{"compound": "Ba2SrAu3O6", "space_group": "C2/m", "method": "HSE06 hybrid DFT", "theoretical band gap [eV]": 0.00}
{"compound": "TiCuSb", "space_group": "I4/mmm", "system": "(001) face, 20.1 Å slab", "method": "WC", "theoretical band gap [eV]": 0.00}
{"compound": "YSc₂Al₂N₅", "space_group": "C2/m", "method": "HSE06 hybrid DFT", "theoretical band gap [eV]": 1.87}
{"compound": "Ag3CuAl2", "space_group": "P4mm", "system": "(110) surface, 10.7 Å film", "method": "DFT-LDA", "theoretical band gap [eV]": 0.00}
{"compound": "In2Al3P3As2", "space_group": "Cm", "method": "HSE06 hybrid DFT", "theoretical band gap [eV]": 2.00}
{"compound": "BaCaSi", "space_group": "Pnma", "system": "(100) face, 12.7 Å slab", "method": "HSE06 hybrid DFT", "remark": "doubtful: the gap is so narrow that the bands may be crossed or inverted", "theoretical band gap [eV]": 0.11}
{"compound": "La₂Ni₂Ga", "space_group": "C2/c", "system": "(010) face, 11.0 Å slab", "method": "DFT (PBEsol)", "theoretical band gap [eV]": 0.00}
{"compound": "Hf4TiC5", "space_group": "I4/m", "system": "(100) surface, 3.6 Å film", "method": "rev-vdW-DF2", "theoretical band gap [eV]": 0.00}
{"compound": "RuAlGa", "space_group": "Fdd2", "method": "HSE06 hybrid DFT", "theoretical band gap [eV]": 0.61}
{"compound": "Y₃Cu₂Zn₄", "space_group": "C2/m", "method": "HSE12s", "theoretical band gap [eV]": 0.00}
{"compound": "KCNS", "system": "(010) film, about 13 Å thick", "method": "rVV10", "theoretical band gap [eV]": 4.01}
{"compound": "LuScNi2Ga4", "space_group": "Amm2", "method": "DFT (PBEsol)", "theoretical band gap [eV]": 0.00}
{"compound": "Ti₂TaNbN₄", "space_group": "I4/mmm", "method": "HSEsol", "theoretical band gap [eV]": 0.00}
{"compound": "Ti₂VSn₂S₁₀", "space_group": "C2/m", "method": "HSEsol", "theoretical band gap [eV]": 0.64}
{"compound": "Ru₁₂AlGa₂", "space_group": "I4/m", "method": "DFT-LDA", "theoretical band gap [eV]": 0.00}
{"compound": "Pb₃SnSe₄", "space_group": "I4/mmm", "system": "(100) face, 15.2 Å slab", "method": "HISS", "theoretical band gap [eV]": 0.80}
{"compound": "monoclinic Pt₃Si", "system": "(110) face, 9.1 Å slab", "method": "HISS", "theoretical band gap [eV]": 0.00}
{"compound": "MgYAl", "space_group": "P63/mmc", "system": "(10-10) surface, 17.4 Å film", "method": "HSE06 hybrid DFT", "theoretical band gap [eV]": 0.00}
{"compound": "Fe₂Al", "space_group": "I4₁/amd", "system": "(001) face, 5.6 Å slab", "method": "DFT-LDA", "theoretical band gap [eV]": 0.00}
{"compound": "Ir", "space_group": "R-3m", "method": "HSE06 hybrid DFT", "theoretical band gap [eV]": 0.00, "observed": "Ir (fcc, Fm-3m): band gap 0 eV (a metal, no gap)"}
{"compound": "AgCu₅", "space_group": "Amm2", "system": "(010) face, 7.9 Å slab", "method": "r2SCAN meta-GGA", "theoretical band gap [eV]": 0.00}
{"compound": "Sb4STe5", "space_group": "C2/m", "method": "N12-SX", "theoretical band gap [eV]": 0.31}
{"compound": "CaGeSeO₆", "space_group": "P312", "method": "HISS+SOC", "theoretical band gap [eV]": 6.09}
{"compound": "Hf₅SnSb₂", "space_group": "I4/mcm", "system": "(101) face, 10.0 Å slab", "method": "HSE06 hybrid DFT", "theoretical band gap [eV]": 0.00}
{"compound": "CdI₂", "space_group": "R-3m", "method": "rVV10", "theoretical band gap [eV]": 2.01, "observed": "CdI2 (phase not stated): band gap 3.48 eV"}
{"compound": "TaPd", "space_group": "P4/mmm", "system": "(110) face, 11.8 Å slab", "method": "mBEEF", "theoretical band gap [eV]": 0.00}
{"compound": "GdZnSn₂", "space_group": "P4/nmm", "system": "(101) face, 11.9 Å slab", "method": "HSE06 hybrid DFT", "theoretical band gap [eV]": 0.00}
{"compound": "LaYGa2", "space_group": "P4/mmm", "system": "(110) surface, 5.1 Å film", "method": "HSE06 hybrid DFT", "theoretical band gap [eV]": 0.00}
{"compound": "TiPdSi", "space_group": "Pnma", "system": "(001) face, 11.0 Å slab", "method": "HSE06 hybrid DFT", "theoretical band gap [eV]": 0.00}
{"compound": "RhTeS2", "space_group": "R-3m", "system": "(11-20) surface, 3.5 Å film", "method": "r2SCAN meta-GGA", "theoretical band gap [eV]": 0.00}
{"compound": "Au2AgIn", "space_group": "I-4m2", "system": "(100) surface, 10.2 Å film", "method": "HSE06 hybrid DFT", "theoretical band gap [eV]": 0.00}
{"compound": "Y₅Ir₂", "space_group": "C2/c", "system": "(001) face, 3.5 Å slab", "method": "DFT-LDA", "theoretical band gap [eV]": 0.00}